Simulation summary

An atomically thin sheet of trigonal ScInSe$_{3}$ in P3m1 (3L) was studied in r²SCAN+D3(BJ) (remark: doubtful: the k-mesh, or the interpolation on it, may be too coarse), where its workfunction equals 3.4 eV.
A film with its surfaces parallel to the (111) planes of MnNi$_{3}$ (thickness t ≈ 8 Å) was studied in PBEsol, where its workfunction equals 4.9 eV.
Within PBE, a film with its surfaces parallel to the (010) planes of WMoSi$_{4}$ (~8 Å thick ({001} of the parent tetragonal lattice), outermost Si replaced by As) is found to have a workfunction of 4.8 eV.
Within LDA, a film with its surfaces parallel to the (101) planes of Th$_{2}$Cu (thickness t ≈ 9 Å) is found to have a workfunction of 3.5 eV.
Within MS2, a film with its surfaces parallel to the (311) planes of Al (thickness of about 11 Å, with substitution of the outermost Al by In) (remark: doubtful) is found to have a workfunction of 4.0 eV.
Within optB88-vdW, the (100) surface of AgCuO in P4322 (8.8 Å film) is found to have a workfunction of 5.6 eV.
tetragonal ZrTiN$_{2}$(110) surface in P4/mmm (film thickness 6.7 Å) was studied in PBE, where its workfunction equals 2.5 eV.
tetragonal NaZnSb(100) surface in P4/nmm (film thickness 6.6 Å) was studied in LDA, where its workfunction equals 3.5 eV.
Within r2SCAN, monoclinic Ni$_{3}$In$_{2}$Bi$_{2}$(001) surface in C2/m (film thickness 15.4 Å) is found to have a workfunction of 4.2 eV.
Within PBEsol, orthorhombic AuCu$_{2}$Sn(010) surface in Cmcm (film thickness 9.6 Å) is found to have a workfunction of 4.6 eV.
Within PBEsol+D3(BJ), the (100) surface of GaAl3 in P21/m (6.6 Å film) is found to have a workfunction of 4.3 eV.
Within PBEsol, a VCrAs2(110) slab in Pmc21, No. 26 (14.4 Å thick film) is found to have a workfunction of 4.8 eV.